DFT results

Compound  System  Theory  Remark  Result
amorphous-phase SiO2, θ(F) = 4.1 nm⁻²  etch step (*O)3SiF + Cl2(g) → (*O)2SiClF + *OCl (Cl2 breaking the Si-O back bond), four-coordinate silicon site, initial bond distances 1.56 Å to fluorine and 1.61, 1.62 and 1.63 Å to oxygen, 1.45 nm² cell  ωB97M-V//r2SCAN+rVV10  not checked against measurements; one patch of a glass that a learned potential made; one site of one small amorphous model; the surface is metastable, as it has a lower form  E_ads before reaction (negative = bound) -0.38 eV; energy of reaction, separated reactants to product 0.30 eV; lowest reaction energy found among the sites, separated reactants to product 0.12 eV
Si(100) 2×1 with both atoms of every dimer bearing one F  etch step (*Si)CF3 + F(g) → *Si• + CF4(g) (F• breaking the last C-Si back bond, from the C side; once the site has reacted with 2 F2; C in place of the reacting Si atom), 1.18 nm² slab cell  HSE06-D3(BJ)//r2SCAN+rVV10  not checked against measurements  E_ads before reaction (negative = bound) -0.01 eV; reaction energy from the separated reactants to the separated products -3.38 eV
hydroxylated m-HfO2(-111) slab carrying 2.3 terminal OH and 2.3 bridging OH groups per square nanometre  reaction O-H* + SiH4 → O-SiH3* + H2 (first ligand exchange), A_cell = 1.31 nm²  rev-vdW-DF2//r2SCAN+rVV10  not checked against measurements  adsorption energy E_ads of the reactant (negative = exothermic) -0.23 eV; reaction energy from separated reactants to separated products -1.00 eV; ΔE from infinitely separated reactants to infinitely separated products for the best of the sites tested -0.96 eV; relative energy of the adsorbed product state before desorption (separated reactants = 0) -1.04 eV; gaseous product desorption energy 0.04 eV
clean Ge(111)-2×2 adatom surface  reaction GeCl4(g) → GeCl3* + Cl* (dissociative adsorption; GeCl3 goes to the Ge rest atom and Cl to the Ge adatom) at an adatom and the nearest rest atom (bare Ge and bare Ge), in-plane supercell area 1.66 nm²  RPBE//r2SCAN+rVV10  not checked against measurements  E_ads before reaction (negative = bound) 0.50 eV; product energy referenced to the separated reactants -0.97 eV
NH2/NH-terminated β-Si3N4(0001) (6.0 NH2 nm⁻², 6.0 NH nm⁻²)  reaction N-H* + SiHCl3 → N-SiHCl2* + HCl (first ligand exchange), in-plane supercell area 1.50 nm²  r2SCAN+rVV10  not checked against measurements  E_ads before reaction (negative = bound) -0.63 eV